crystal	case	theory	remark	core-level Zr 3d5/2 binding energy (from the vacuum level of the adsorbate-free surface, calibrated to one measured line) [eV]
(-111)-oriented monoclinic ZrO<sub>2</sub> after surface hydroxylation (4.5 × 10¹⁴ OH/cm² in bridging sites)	surface Zr atom (bonded to 6 O, and to Cl of the adsorbate; 1.6 Å below the adsorbate-free surface's top heavy atom) beside the adsorbed product of the step O-HfCl3* + H2O → O-HfCl2(OH)* + HCl (earlier: HfCl4 binds at O-H and loses Cl as HCl), adsorption density 0.75 nm⁻²	PBEsol ΔSCF on r2SCAN+rVV10 geometries	its lab check passed, but had no case like this; its calibration, in a metal, may not carry over; the product may have lower forms; less sure for a transition metal in a compound	185.63